| Compound | Space group | System | Theory | Theoretical smallest direct gap [eV] | experimental value |
|---|---|---|---|---|---|
| cubic ZnS | - | under +2.25% shear between [001] and [110] | GW (G0W0 from PBE) | 3.316 | unstrained ZnS (β, F-43m): band gap = 3.6 eV (0 K) |
| alpha-BeSO4 | - | - | PBE0@PBE | 10.02 | - |
| NaSbF6 | Fm-3m | +3% uniaxial strain along [111], other dimensions held | r²SCAN | 6.064 | - |
| antiperovskite Ca3NSb | - | uniaxial [001] strain of +1.6% | GGA-PBEsol | 0.295 | - |